{"formula": "BaSrAu2P2", "sg": "Imm2", "xc": "M06-HF", "calculated min. direct gap [eV]": 3.213}